crystal; symmetry; case; method; Seebeck coefficient with 10²⁰ electrons per cm³ at 300 K, with scattering in proportion to the density of states [μV/K]; Seebeck coefficient with 10²⁰ holes per cm³ at 300 K, with scattering in proportion to the density of states [μV/K]
tetragonal BaCu2O2; I41/amd, tetragonal; temperature: 300, bands: hse06, doping: 20; Boltzmann transport with scattering in proportion to the density of states (r2SCAN's bands fitted to HSE06's, with spin-orbit coupling); -39; 128
1T-hafnium diselenide; P-3m1, trigonal; temperature: 300, doping: 20; scattering in proportion to the density of states in r2SCAN with spin-orbit coupling; -135; 66